Within HSE06 ΔSCF on r²SCAN+rVV10 geometries, an S atom (in C2H5S; bonded to C, and to Al of the surface; accepting 2 H bonds from O) of the adsorbed product of the step OH* + EtSH → SEt* + H2O on hydroxylated α-Al2O3(0001) surface with 15.3 bridging OH groups per nm² (coverage 0.73 × 10¹⁴ cm⁻²) (remark: its lab check passed, but had no case like this; the product may have lower forms) is found to have a S 2p3/2 core-level binding energy (CLBE, from the surface's pre-adsorption vacuum level, aligned to one measured peak) of 165.31 eV.
Within r²SCAN ΔSCF on r²SCAN+rVV10 geometries, an S atom (in CH3S; bonded to C, and to 3 Mo of the surface) of reacted MeSH (split into CH3S (on Mo) and H (on Mo)) on clean Mo(110) (coverage 0.89 × 10¹⁴ cm⁻²) (remark: its lab check passed, but had no case like this; other products may be lower) is found to have a S 2p3/2 core-electron binding energy (CEBE) from EF on a scale anchored to one measured line of 162.86 eV.
An S atom (bonded to 2 Ru and Al of the surface) of reacted COS (split into CO (on Ru) and S (on Al and Ru)) on clean (110)-oriented RuAl surface (coverage 1.00 × 10¹⁴ cm⁻²) was studied in r²SCAN ΔSCF on r²SCAN+rVV10 geometries (remark: its lab check passed, but had no case like this; other products may be lower), where its S 2p3/2 core-electron binding energy (CEBE) from EF on a scale anchored to one measured line equals 161.31 eV.
An S atom (in HHfI2S; bonded to H and Hf; accepting an H bond from O) of the adsorbed product of the step O-HfI3* + H2S → O-HfI2(SH)* + HI (earlier: HfI4 binds at O-H and loses I as HI) on OH-terminated α-cristobalite SiO2(101) bearing 4.9 single Si–OH groups per square nanometer (coverage 0.61 × 10¹⁴ cm⁻²) was studied in PBEsol ΔSCF on r²SCAN+rVV10 geometries (remark: its lab check passed, but had no case like this; the product may have lower forms), where its S 2p3/2 core-level binding energy (CLBE, from the surface's pre-adsorption vacuum level, aligned to one measured peak) equals 167.92 eV.